Tl₃Y₂SbSe₆ [C2/m, No. 12] by r2SCAN+rVV10 shifted to the HSE06 gap -> calculated absorption onset relative to the band gap 0.73 eV, direct-transition absorption onset at α = 10 × 10⁴ cm⁻¹ 2.12 eV, coefficient of direct absorption for 589 nm light 9.5 per μm, ideal solar cell efficiency η (thickness L = 0.5 μm, direct absorption) 13.9 %
AgZn2InTe4 [I-42m] by r2SCAN+rVV10 shifted to the HSE06 gap -> calculated absorption onset relative to the band gap 0.06 eV, direct-transition absorption onset at α = 10 × 10⁴ cm⁻¹ 2.52 eV, coefficient of direct absorption for 589 nm light 4.8 per μm, ideal solar cell efficiency η (thickness L = 0.5 μm, direct absorption) 29.0 %
GaAl₄P₅ [Imm2, No. 44] by r2SCAN shifted to the HSE06 gap -> calculated absorption onset relative to the band gap 1.21 eV, direct-transition absorption onset at α = 10 × 10⁴ cm⁻¹ 3.94 eV, coefficient of direct absorption for 589 nm light 0.00 per μm, ideal solar cell efficiency η (thickness L = 0.5 μm, direct absorption) 1.8 %
K₅LiBi₂ [P6₃/mmc, No. 194] by r2SCAN+rVV10 shifted to the HSE06 gap -> calculated absorption onset relative to the band gap 0.30 eV, direct-transition absorption onset at α = 10 × 10⁴ cm⁻¹ 1.88 eV, coefficient of direct absorption for 589 nm light 23 per μm, ideal solar cell efficiency η (thickness L = 0.5 μm, direct absorption) 13.0 %
PbAt₂ [R3̄m, No. 166] by r2SCAN shifted to the HSE06 gap + SOC -> calculated absorption onset relative to the band gap 0.10 eV, direct-transition absorption onset at α = 10 × 10⁴ cm⁻¹ 1.65 eV, coefficient of direct absorption for 589 nm light 18 per μm, ideal solar cell efficiency η (thickness L = 0.5 μm, direct absorption) 25.5 %
Ag3CuO2 [R-3m] by r2SCAN shifted to the HSE06 gap -> calculated absorption onset relative to the band gap 0.64 eV, direct-transition absorption onset at α = 10 × 10⁴ cm⁻¹ 3.39 eV, coefficient of direct absorption for 589 nm light 2.7 per μm, ideal solar cell efficiency η (thickness L = 0.5 μm, direct absorption) 21.5 %
CuGaHfSe₃ [Cmcm, No. 63] by r2SCAN shifted to the HSE06 gap -> calculated absorption onset relative to the band gap 0.16 eV, direct-transition absorption onset at α = 10 × 10⁴ cm⁻¹ 2.42 eV, coefficient of direct absorption for 589 nm light 6.2 per μm, ideal solar cell efficiency η (thickness L = 0.5 μm, direct absorption) 28.0 %
Ag₂Hg₇P₈Br₆ [C2/m, No. 12] by r2SCAN shifted to the HSE06 gap -> calculated absorption onset relative to the band gap 0.26 eV, direct-transition absorption onset at α = 10 × 10⁴ cm⁻¹ 1.99 eV, coefficient of direct absorption for 589 nm light 12 per μm, ideal solar cell efficiency η (thickness L = 0.5 μm, direct absorption) 23.5 %
Zr₃Ni₄Sb₂As₂ [I4̄2m, No. 121] by r2SCAN shifted to the HSE06 gap -> calculated absorption onset relative to the band gap 0.59 eV, direct-transition absorption onset at α = 10 × 10⁴ cm⁻¹ 1.66 eV, coefficient of direct absorption for 589 nm light 32 per μm, ideal solar cell efficiency η (thickness L = 0.5 μm, direct absorption) 15.1 %
InSbTe₃ [R3m, No. 160] by r2SCAN+rVV10 shifted to the HSE06 gap -> calculated absorption onset relative to the band gap 0.69 eV, direct-transition absorption onset at α = 10 × 10⁴ cm⁻¹ 1.30 eV, coefficient of direct absorption for 589 nm light 59 per μm, ideal solar cell efficiency η (thickness L = 0.5 μm, direct absorption) 3.3 %
NaLi₃Zr₂S₆ [C2/m, No. 12] by r2SCAN shifted to the HSE06 gap -> calculated absorption onset relative to the band gap 0.32 eV, direct-transition absorption onset at α = 10 × 10⁴ cm⁻¹ 3.08 eV, coefficient of direct absorption for 589 nm light 0.00 per μm, ideal solar cell efficiency η (thickness L = 0.5 μm, direct absorption) 13.1 %
K₂MnCl₄F₂ [C2/m, No. 12] by r2SCAN+U shifted to the HSE06 gap -> calculated absorption onset relative to the band gap 0.18 eV, direct-transition absorption onset at α = 10 × 10⁴ cm⁻¹ 2.80 eV, coefficient of direct absorption for 589 nm light 0.00 per μm, ideal solar cell efficiency η (thickness L = 0.5 μm, direct absorption) 12.7 %
Cs2SrYbSb2 [P-4m2] by r2SCAN+rVV10 shifted to the HSE06 gap -> calculated absorption onset relative to the band gap 0.22 eV, direct-transition absorption onset at α = 10 × 10⁴ cm⁻¹ 2.69 eV, coefficient of direct absorption for 589 nm light 0.85 per μm, ideal solar cell efficiency η (thickness L = 0.5 μm, direct absorption) 18.3 %
K4OBr2 [I4/mmm] by r2SCAN+rVV10 shifted to the HSE06 gap -> calculated absorption onset relative to the band gap 0.49 eV, direct-transition absorption onset at α = 10 × 10⁴ cm⁻¹ 5.87 eV, coefficient of direct absorption for 589 nm light 0.00 per μm, ideal solar cell efficiency η (thickness L = 0.5 μm, direct absorption) 11.5 %
Y₄MgMn₃O₁₂ [P1̄, No. 2] by r2SCAN+U shifted to the HSE06 gap -> calculated absorption onset relative to the band gap 0.26 eV, direct-transition absorption onset at α = 10 × 10⁴ cm⁻¹ 2.26 eV, coefficient of direct absorption for 589 nm light 8.6 per μm, ideal solar cell efficiency η (thickness L = 0.5 μm, direct absorption) 20.3 %
GeNTe [Cm, No. 8] by r2SCAN+rVV10 shifted to the HSE06 gap -> calculated absorption onset relative to the band gap 0.80 eV, direct-transition absorption onset at α = 10 × 10⁴ cm⁻¹ 2.62 eV, coefficient of direct absorption for 589 nm light 0.00 per μm, ideal solar cell efficiency η (thickness L = 0.5 μm, direct absorption) 9.4 %
Cs2O [P-3m1] by r2SCAN+rVV10 shifted to the HSE06 gap -> calculated absorption onset relative to the band gap 0.66 eV, direct-transition absorption onset at α = 10 × 10⁴ cm⁻¹ 3.38 eV, coefficient of direct absorption for 589 nm light 0.00 per μm, ideal solar cell efficiency η (thickness L = 0.5 μm, direct absorption) 5.0 %
LiPuSbS₄ [Imma, No. 74] by r2SCAN+rVV10 shifted to the HSE06 gap -> calculated absorption onset relative to the band gap 0.22 eV, direct-transition absorption onset at α = 10 × 10⁴ cm⁻¹ 1.39 eV, coefficient of direct absorption for 589 nm light 4.6 per μm, ideal solar cell efficiency η (thickness L = 0.5 μm, direct absorption) 22.8 %
Na3Ni2GaO6 [C2/m] by r2SCAN+U shifted to the HSE06 gap -> calculated absorption onset relative to the band gap 0.12 eV, direct-transition absorption onset at α = 10 × 10⁴ cm⁻¹ 3.30 eV, coefficient of direct absorption for 589 nm light 0.00 per μm, ideal solar cell efficiency η (thickness L = 0.5 μm, direct absorption) 12.4 %
K₂MgPuSe₄ [P2/m, No. 10] by r2SCAN+rVV10 shifted to the HSE06 gap -> calculated absorption onset relative to the band gap 0.11 eV, direct-transition absorption onset at α = 10 × 10⁴ cm⁻¹ 1.97 eV, coefficient of direct absorption for 589 nm light 9.5 per μm, ideal solar cell efficiency η (thickness L = 0.5 μm, direct absorption) 27.1 %
Sc₂Te₃ [P3̄1c, No. 163] by r2SCAN shifted to the HSE06 gap + SOC -> calculated absorption onset relative to the band gap 0.21 eV, direct-transition absorption onset at α = 10 × 10⁴ cm⁻¹ 1.65 eV, coefficient of direct absorption for 589 nm light 25 per μm, ideal solar cell efficiency η (thickness L = 0.5 μm, direct absorption) 15.6 %
Li₂Zr₂CoIrSn₂ [P4̄m2, No. 115] by r2SCAN shifted to the HSE06 gap -> calculated absorption onset relative to the band gap 0.57 eV, direct-transition absorption onset at α = 10 × 10⁴ cm⁻¹ 2.17 eV, coefficient of direct absorption for 589 nm light 4.2 per μm, ideal solar cell efficiency η (thickness L = 0.5 μm, direct absorption) 15.3 %
Tl2DyBiSe4 [P2/m] by r2SCAN+rVV10 shifted to the HSE06 gap (remark: 4f levels left out) -> calculated absorption onset relative to the band gap 0.85 eV, direct-transition absorption onset at α = 10 × 10⁴ cm⁻¹ 2.34 eV, coefficient of direct absorption for 589 nm light 6.6 per μm, ideal solar cell efficiency η (thickness L = 0.5 μm, direct absorption) 12.0 %
IrTe₂Cl [R3m, No. 160] by r2SCAN+rVV10 shifted to the HSE06 gap -> calculated absorption onset relative to the band gap 0.67 eV, direct-transition absorption onset at α = 10 × 10⁴ cm⁻¹ 2.03 eV, coefficient of direct absorption for 589 nm light 16 per μm, ideal solar cell efficiency η (thickness L = 0.5 μm, direct absorption) 14.5 %
Cu₂CdSnTe₃S [Cm, No. 8] by r2SCAN+rVV10 shifted to the HSE06 gap -> calculated absorption onset relative to the band gap 0.07 eV, direct-transition absorption onset at α = 10 × 10⁴ cm⁻¹ 1.58 eV, coefficient of direct absorption for 589 nm light 29 per μm, ideal solar cell efficiency η (thickness L = 0.5 μm, direct absorption) 22.9 %
Tl₃Tm₂YS₆ [C2/m, No. 12] by r2SCAN+rVV10 shifted to the HSE06 gap (remark: 4f levels left out) -> calculated absorption onset relative to the band gap 1.39 eV, direct-transition absorption onset at α = 10 × 10⁴ cm⁻¹ 3.69 eV, coefficient of direct absorption for 589 nm light 0.00 per μm, ideal solar cell efficiency η (thickness L = 0.5 μm, direct absorption) 1.2 %
Cs₂GdYTe₄ [P3̄m1, No. 164] by r2SCAN+rVV10 shifted to the HSE06 gap -> calculated absorption onset relative to the band gap 0.54 eV, direct-transition absorption onset at α = 10 × 10⁴ cm⁻¹ 2.82 eV, coefficient of direct absorption for 589 nm light 0.19 per μm, ideal solar cell efficiency η (thickness L = 0.5 μm, direct absorption) 12.5 %
Cs2N2S [C2/c] by r2SCAN+rVV10 shifted to the HSE06 gap -> calculated absorption onset relative to the band gap 0.24 eV, direct-transition absorption onset at α = 10 × 10⁴ cm⁻¹ 2.45 eV, coefficient of direct absorption for 589 nm light 0.00 per μm, ideal solar cell efficiency η (thickness L = 0.5 μm, direct absorption) 12.4 %
Ca₂AsCl [C2/c, No. 15] by r2SCAN+rVV10 shifted to the HSE06 gap -> calculated absorption onset relative to the band gap 0.27 eV, direct-transition absorption onset at α = 10 × 10⁴ cm⁻¹ 2.69 eV, coefficient of direct absorption for 589 nm light 0.00 per μm, ideal solar cell efficiency η (thickness L = 0.5 μm, direct absorption) 14.1 %
Cs₄CdSb₂ [R3̄m, No. 166] by r2SCAN+rVV10 shifted to the HSE06 gap -> calculated absorption onset relative to the band gap 0.62 eV, direct-transition absorption onset at α = 10 × 10⁴ cm⁻¹ 2.30 eV, coefficient of direct absorption for 589 nm light 1.7 per μm, ideal solar cell efficiency η (thickness L = 0.5 μm, direct absorption) 14.7 %
SrSc₂S₄ [Cmcm, No. 63] by r2SCAN shifted to the HSE06 gap -> calculated absorption onset relative to the band gap 0.62 eV, direct-transition absorption onset at α = 10 × 10⁴ cm⁻¹ 3.42 eV, coefficient of direct absorption for 589 nm light 0.00 per μm, ideal solar cell efficiency η (thickness L = 0.5 μm, direct absorption) 9.6 %
Cs₂SiAs₂ [Ibam, No. 72] by r2SCAN+rVV10 shifted to the HSE06 gap -> calculated absorption onset relative to the band gap 0.49 eV, direct-transition absorption onset at α = 10 × 10⁴ cm⁻¹ 2.62 eV, coefficient of direct absorption for 589 nm light 0.00 per μm, ideal solar cell efficiency η (thickness L = 0.5 μm, direct absorption) 12.4 %